Calculated properties

Within HSE06 on r²SCAN geometries, a hydroxyl's H at interstitial H (charge +1) in InGaZnO<sub>4</sub> in a low-density amorphous state at 5.24 g/cm³ (remark: such values missed their lab check, which had only other elements; a learned potential made the glass; some sites aren't minima in HSE06; some sites include a lasting rearrangement of the glass) is found to have an average absolute value of C_Q(²H) across 36 sites of 0.266 MHz, a smallest absolute ²H quadrupole coupling constant C_Q among 36 sites of 0.183 MHz, a highest absolute value of C_Q(²H) across 36 sites of 0.305 MHz and a 1σ dispersion in the magnitude of C_Q (e²qQ/h) for ²H over 36 sites of 0.033 MHz.
Al(dmap)I2 adsorbed on Al-terminated Ni2Al3(10-11) (dmap: 1-dimethylamino-2-propoxide) was studied in RPBE//rev-vdW-DF2 (remark: the same calculation in rev-vdW-DF2 missed its lab check; some starts fell apart, so it may be short-lived), where its E<sub>ads</sub> (negative if bound) equals -0.46 eV and its formation energy with respect to solid Al and gas-phase CH<sub>4</sub>, H<sub>2</sub>O, NH<sub>3</sub>, HI and H<sub>2</sub> equals 1.91 eV.
Li on Ga's site next to Mn on Ga's site in wurtzite GaN in P63mc (charge 0, Cs symmetry, local vibrational mode: the 4th highest of 7, in a phonon gap) was studied in r2SCAN, where its kinetic energy distribution (KED) fraction for the Li atom in the defect equals 0.30, its fractional contribution to the mode's kinetic energy from the larger contributor of 2 nitrogen atoms 1.99 Å from the defect's lithium equals 0.18, its fractional contribution to the mode's kinetic energy from the smaller contributor of 2 nitrogen atoms 1.99 Å from the defect's lithium equals 0.17, its squared amplitude of the normalized mass-weighted eigenvector on a Ga atom close to the defect equals 0.06 and its polar angle θ of the displacement relative to c (defect Li) equals 87 degrees.
Dissolved Rh in HfC in Fm-3m (rich limits set by the pure elements or spontaneous vacancies, ignoring other compounds) was studied in optB86b-vdW on r²SCAN geometries (remark: the same calculation in r2SCAN missed its lab check), where its equilibrium activation energy Q for diffusion via C vacancies in the Hf-rich limit, measured from its lowest-energy site equals 2.87 eV and its activation energy for C-vacancy-mediated diffusion at equilibrium under C-rich conditions, referenced to the most stable site equals 6.81 eV.
Within ωB97M-V//r²SCAN+rVV10, the reaction Hf* + 4 F* + Zn(C2H5)2(g) → Hf vacancy + HfF3(C2H5)(g) + ZnF(C2H5)(g) at a top Hf atom (originally bonded to 6 F) on amorphous HfOF2 (1.39 nm² cell) (remark: r2SCAN+rVV10 missed its lab check on which materials etch; one site of one small amorphous model) is found to have an overall reaction energy per removed atom of 4.10 eV.
Within r²SCAN on HSE06 geometries, P on In's site next to P on In's site in zinc-blende InP in F-43m (charge -1, spin 1/2, about C1 symmetry, nucleus: In with 4 P at 2.54 to 2.66 Å, 4.39 Å from the atom with the most spin) (remark: this charge is never the stable one; the isotropic part lacks core polarization; in a test radical the isotropic part was over 25% off the all-electron value) is found to have a ¹¹⁵In isotropic hyperfine constant of 306 MHz and a ¹¹⁵In dipolar hyperfine coupling T (A∥ = A<sub>iso</sub> + 2T) of 7.76 MHz.
Pca2₁ HfO<sub>2</sub> with Ba on 3.12% and Ta on 6.25% of the cation sites (stress-free boundary conditions, one quasirandom Hf<sub>29</sub>Ta<sub>2</sub>BaO<sub>64</sub> simulation cell, whole-cell polarization switching that swaps polar and spacer layers) was studied in r²SCAN+rVV10, where its mean anion–cation relative displacement equals 0.577 Å and its average dynamical charge per anion along the switching path equals -1.95 e.
Within B2GP-PLYP-D3(BJ)//ωB97X-D3(BJ), the gas-phase dissociative electron attachment e⁻ + InCl2(hfac) → InCl2⁻ + hfac (hfac: hexafluoroacetylacetonato) (remark: not checked against measurements) is found to have a thermochemical threshold E<sub>th</sub>(0 K) of 0.62 eV.
An O atom (bonded to 1 In and 2 Ga; 3.42 Å from the defect) at an O vacancy (charge 0; the missing O was bonded to 1 In, 2 Ga and 1 Zn; nearest metals Ga at 1.5 Å, Zn at 1.7 Å, Ga at 2.3 Å, In at 2.3 Å and Ga at 3.5 Å) in amorphous 1:4:1 indium-gallium-zinc oxide was studied in LAK on r²SCAN geometries (remark: such values missed their lab check; a learned potential made the glass), where its C_Q (e²qQ/h) of ¹⁷O equals 4.80 MHz.
BAs (space group F-43m) doped with Zn to 2.3×10²¹ cm⁻³ (6.25% substitution of B) (neutral dopants in a periodic supercell, undoped r2SCAN lattice parameters, without SOC) was studied in TASK on r²SCAN geometries (remark: not checked against measurements), where its rigid-band E<sub>V</sub> − E<sub>F</sub> of the undoped host at the same hole density equals 0.669 eV and its g(E<sub>F</sub>) of the undoped host in the rigid-band model at equal hole concentration equals 5.8e+21 per eV per cm³.
Within BEEF-vdW on rev-vdW-DF2 geometries, an ordered monolayer of the phosphonic acid C11H25O4P (R-PO(OH)2 → RPO3H* + ½ H2, R = 11-hydroxyundecyl) on uncoated RuAl(110) substrate (surface density 3.99 molecules per nm², 1 in each cell) (remark: not checked against measurements; r2SCAN+rVV10's magnetism here may be an artefact) is found to have a ΔE<sub>rxn</sub> per molecule (vs uncoated surface + gas, negative if favourable) of -2.18 eV and a work function of the bare surface of 4.90 eV.
H_i in a-In-W-O (In:W = 5:1) (average over sites, Fermi energy at the conduction band bottom, with respect to ½H<sub>2</sub>) was studied in HSE06 (remark: a learned potential made the glass; not checked against measurements; single trapped electrons weren't searched, and may be lower in hybrids), where its formation energy in charge state +1 equals -0.59 eV, its formation energy in charge state -1 equals 0.14 eV and its defect formation energy ΔE<sub>f</sub>(q = -1) with q = -1 limited to hydride geometries equals 0.93 eV.